First-principles data

amorphous Si3N4 with 4.3 NH2 and 4.3 NH per nm², reaction N-H* + MoCl5 → N-MoCl4* + HCl at a full inhibitor layer of CF3C2H4SH (bound by CF3C2H4SH + NH2* → C3H4SF3* + NH3; 3.4 per nm²), 1.16 nm² cell
functional: r2SCAN+rVV10
remark: not checked against measurements; its edge-sharing tetrahedra may be unusually reactive; one patch of a glass that a learned potential made; the separated products may be too high; the slab has a lower form
ΔEr for non-interacting reactants going to non-interacting products: 0.18 eV

Al₃Nb (space group #139), missing Al atom, Al3Ti-type (D0_22) structure, site symmetry -4m2, multiplicity 4
functional: r2SCAN meta-GGA
point-defect relaxation volume from a 108-site supercell calculation: -2.0 Å³

amorphous ternary oxide containing gallium and zinc in a mole ratio of 5 to 1, Ga atom (neighbours O at 1.80, 1.83 and 1.84 Å; nearest metal Ga at 2.59 Å; 1.89 Å from the defect) at an O vacancy holding one H (charge 0; as H on metal; the missing O was bonded to 3 Ga; nearest metals Ga at 1.9 Å, Ga at 1.9 Å, Ga at 2.0 Å, Ga at 3.6 Å and Zn at 3.7 Å)
functional: LAK on r2SCAN geometries
remark: a learned potential made the glass; this form is never the stable one in HSE06
s contribution to the local spin moment in the PAW sphere: 0.063 electrons
l = 1 projected spin population in the atom's PAW augmentation sphere: 0.077 electrons
d component of the site-projected spin magnetisation (PAW sphere): 0.014 electrons

InGaZnO₄ (space group #10), defect pair of a F-on-O substitution and F in an interstitial position, Ga and Zn ordered in rows, charge +1, spin 1/2, on the O site with 2 Ga and 2 Zn at a mean 1.99 Å, about C1 symmetry, nucleus: Zn with 5 O at 1.96 to 2.13 Å, 2.13 Å from the atom with the most spin
functional: HSE06 hybrid DFT
remark: the isotropic part lacks core polarization
a_iso(⁶⁷Zn): -24.6 MHz
⁶⁷Zn anisotropic hyperfine constant b (A∥ = a + 2b): 1.10 MHz